crystal	symmetry	case	theory	remark	result
TiSi3O8	P-4m2	+2% axial strain along [001] at fixed cross-section	rigid-ion Morse (force field)	-	strain energy Es 3.498 meV atom⁻¹; longitudinal stress in uniaxial tension (+) or compression (−) 3.022 GPa
ScTaPd6 intermetallic	P4/mmm	+4.5% axial strain along [001] at fixed cross-section	CHGNet 0.3.0 (machine-learned potential)	-	strain energy Es 15.89 meV atom⁻¹; longitudinal stress in uniaxial tension (+) or compression (−) 6.623 GPa
WMo3O12 (tungsten molybdenum oxide)	Pm	(001)-plane biaxial strain: -1.2%	rVV10	-	strain energy Es 2.967 meV atom⁻¹; average in-plane normal stress (+ tensile, − compressive) -3.093 GPa
Sc3In2N5 (scandium indium nitride)	C2/m	uniaxial strain ∥ [001]: +0.5%	DFT (PBEsol)	-	strain energy Es 0.260 meV atom⁻¹; longitudinal stress in uniaxial tension (+) or compression (−) 1.649 GPa
PbC2O4 (lead(II) oxalate)	P-1	(001)-plane biaxial strain: -1%	rev-vdW-DF2	-	strain energy Es 0.640 meV atom⁻¹; average in-plane normal stress (+ tensile, − compressive) -0.564 GPa
Cd5Hg3Te8 (cadmium mercury telluride)	Pm	(010)-plane biaxial strain: -3%	PET-OMAD-S (machine-learned potential)	-	strain energy Es 9.828 meV atom⁻¹; average in-plane normal stress (+ tensile, − compressive) -1.415 GPa
GeSiC2	R3m	(11-20)-plane biaxial strain: +1%	PET-OMAD-S (machine-learned potential)	-	strain energy Es 3.270 meV atom⁻¹; average in-plane normal stress (+ tensile, − compressive) 4.657 GPa
Nb2ZrO6 (niobium zirconium oxide)	Immm	(001)-plane biaxial strain: -0.75%	SevenNet-l3i5 (machine-learned potential)	-	strain energy Es 1.069 meV atom⁻¹; average in-plane normal stress (+ tensile, − compressive) -2.099 GPa
BN (boron nitride)	-	2D slab, under an in-plane biaxial strain of -1%	Tersoff (force field)	-	strain energy Es 6.297 meV atom⁻¹; average in-plane stress σ2D (+ tensile, − compressive) -3.825 N/m
K3TaO8 (potassium tantalum oxide)	I-42m	(001)-plane biaxial strain: -1.5%	r2SCAN+D3(BJ)-ATM	-	strain energy Es 2.604 meV atom⁻¹; average in-plane normal stress (+ tensile, − compressive) -1.942 GPa
AlBN2	P3m1	(0001)-plane biaxial strain: -2.4%	LAK	-	strain energy Es 18.58 meV atom⁻¹; average in-plane normal stress (+ tensile, − compressive) -15.49 GPa
KO3Br	R3m	+2.4% uniaxial strain along [1-100]	r2SCAN+D3(BJ)	-	strain energy Es 1.166 meV atom⁻¹; longitudinal stress in uniaxial tension (+) or compression (−) 0.922 GPa
NbMoCo4 intermetallic	F-43m	+3% axial strain along [111] at fixed cross-section	MACE-MPA-0 (machine-learned potential)	-	strain energy Es 8.629 meV atom⁻¹; longitudinal stress in uniaxial tension (+) or compression (−) 6.745 GPa
zinc blende gallium mononitride	F-43m	+3% biaxial strain in (110), no Poisson relaxation	GFN1-xTB (tight binding)	-	strain energy Es 15.82 meV atom⁻¹; average in-plane normal stress (+ tensile, − compressive) 6.085 GPa
Hg2AsI	R3m	+0.8% biaxial strain in the (0001) plane	PET-MAD-S 1.6 (machine-learned potential)	-	strain energy Es 1.012 meV atom⁻¹; average in-plane normal stress (+ tensile, − compressive) 0.604 GPa
rock-salt PbSe	Fm-3m	+1.6% biaxial strain in the (110) plane	PET-OMat-S (machine-learned potential)	-	strain energy Es 3.708 meV atom⁻¹; average in-plane normal stress (+ tensile, − compressive) 1.215 GPa
Ti3Nb2C2N3	R3m	(0001)-plane biaxial strain: +0.75%	MACE-MPA-0 (machine-learned potential)	-	strain energy Es 1.720 meV atom⁻¹; average in-plane normal stress (+ tensile, − compressive) 3.530 GPa
Cd3Hg2S2Te3	Cm	(001)-plane biaxial strain: +3%	HSE06 hybrid DFT	doubtful: it includes the strain energy of another functional's geometry	strain energy Es -6.892 meV atom⁻¹
cubic perovskite BaNbO3	Pm-3m	+4.5% shear strain between [110] and [001]	MACE-MPA-0 (machine-learned potential)	-	strain energy Es 5.246 meV atom⁻¹; shear stress component 2.655 GPa
TiPtSi (titanium platinum silicide)	F-43m	-2.4% biaxial strain in (001), no Poisson relaxation	SevenNet-0 (machine-learned potential)	-	strain energy Es 23.21 meV atom⁻¹; average in-plane normal stress (+ tensile, − compressive) -9.659 GPa
2H-tungsten(IV) selenide	-	+1.6% axial strain along [1-100] at fixed cross-section	PBE+D3(BJ)	-	strain energy Es 2.894 meV atom⁻¹; longitudinal stress in uniaxial tension (+) or compression (−) 3.070 GPa
zinc-blende GaAs	F-43m	+6.75% shear strain between [110] and [001]	DFT (PBE)	-	strain energy Es 17.12 meV atom⁻¹; shear stress component 3.415 GPa
KNaI2 (potassium sodium iodide)	R-3m	(0001)-plane biaxial strain: +1.5%	DFT (PBEsol)	-	strain energy Es 0.851 meV atom⁻¹; average in-plane normal stress (+ tensile, − compressive) 0.288 GPa
Ge2SiN4	R3m	+1.5% biaxial strain in the (0001) plane	DFT (PBE)	doubtful	strain energy Es 7.939 meV atom⁻¹